Computed values

Hf0.5Zr0.5O2:Ho (Pca2₁, 6.25% cation-site substitution, 1.56% of O sites vacant for charge balance), fully relaxed (zero stress), one Hf15Zr15Ho2O63 SQS realization, single ferroelectric domain, Voigt axes 1 ∥ long lattice vector and 3 ∥ P counted from fluorite by HSE06 (remark: not checked against measurements) -> stiffness tensor element c44 88 GPa, stiffness tensor element c55 75 GPa, stiffness tensor element c66 114 GPa
low-density amorphous InGaZnO4 (5.24 g/cm³), O atom (of a hydroxyl; neighbours Zn at 2.05 Å (which has 4 O), In at 2.16 Å (5 O); H at 0.962 Å; 0.96 Å from the defect) at interstitial H (charge -1; as a hydroxyl; nearest metals Zn at 2.7 Å, In at 2.8 Å, Ga at 2.8 Å, In at 3.0 Å and Zn at 3.1 Å) by LAK on r2SCAN geometries (remark: such values missed their lab check; a learned potential made the glass; metals trap two of the electrons, and in HSE06 such forms are almost never as stable as charge +1; includes a lasting rearrangement of the glass) -> ¹⁷O QCC (C_Q) -7.45 MHz, EFG tensor asymmetry 0.50
ZnEt2 adsorbed on bare rutile TiO2(110), coverage 0.87 per nm², reacted: split into ZnC2H5 (on O) and C2H5 (on Ti), 1 Zn-C bond opened by HSE06-D3//r2SCAN+rVV10 (remark: not checked against measurements; depends on the slab's thickness; other products may be lower) -> reaction energy for chemisorption from the gas, with reaction at the surface (negative = exothermic) -1.65 eV
Ni3CdN (Pm-3m), r2SCAN structure by HSE06 + Boltzmann transport with a constant mean free path (remark: the same calculation in r2SCAN missed its lab check; the mean Hall coefficient's sign depends on the scattering that is assumed) -> ordinary Hall coefficient R_0 in the weak-field limit at 295 K (negative for electron-like carriers) 1.21 ×10⁻¹⁰ m³/C
isolated neutral Mg–Zr atom pair, lowest-energy state found, ratio of the interatomic potential to the unscreened nuclear repulsion by scalar-relativistic r2SCAN (remark: not checked against measurements; r2SCAN's free Zr atom has a configuration that isn't the lowest in CCSD(T)) -> screening function χ at an internuclear separation of 2.6 Å -0.000144
vacuum-separated ZrO2 (111) slab containing 8 cation layers and constructed from the monoclinic structure (space group P21/c), in-plane cell optimized, areas taken as A_0 (as cut), no surface passivation by r2SCAN+rVV10 (remark: this method missed its lab check) -> bulk-referenced out-of-plane strain between cation planes 1 and 2 (labeled from the surface, two-face average) 0.4 %, bulk-referenced out-of-plane strain between cation planes 2 and 3 (labeled from the surface, two-face average) 0.9 %, bulk-referenced out-of-plane strain between cation planes 3 and 4 (labeled from the surface, two-face average) 0.9 %, bulk-referenced out-of-plane strain between cation planes 4 and 5 (labeled from the surface, two-face average) 0.8 %
wz-AlN:B (16.7 at.% of cations) with B in unbroken [0001] columns, stress-free Al40B8N48 supercell, coherent polarization reversal via the layered hexagonal structure by r2SCAN+rVV10 (remark: this method missed its lab check; real films switch at far lower fields) -> E_c (intrinsic, max. path slope, forward) 38.7 MV/cm, E_c,int from the path's maximum slope, backward direction 38.7 MV/cm
isolated neutral Zn–Au atom pair, lowest state found, repulsive part of V(R), classical collision of moving Au with stationary Zn, lab-frame projectile energy by scalar-relativistic r2SCAN (remark: not checked against measurements) -> S_n at 401 eV 698 eV Å², S_n at 1204 eV 1350 eV Å², S_n at 4013 eV 2530 eV Å², S_n at 12038 eV 4270 eV Å²